Computed values

hexagonal LiMg₇ (P6̄m2, no. 187) | GGA-PBEsol (remark: doubtful) | enthalpy of mixing ΔH_mix with respect to pure P63/mmc magnesium and P63/mmc lithium: -15.98 meV per atom